{"formula": "ThScSb", "sg": "No. 139", "xc": "r2SCAN+rVV10", "theoretical energy band gap [eV]": 0.0}
{"formula": "dialuminum trisulfide", "sg": "No. 9", "xc": "HSE06+D3", "theoretical energy band gap [eV]": 3.9, "expt.": "Al2S3 (P61): band gap = 4.1 eV"}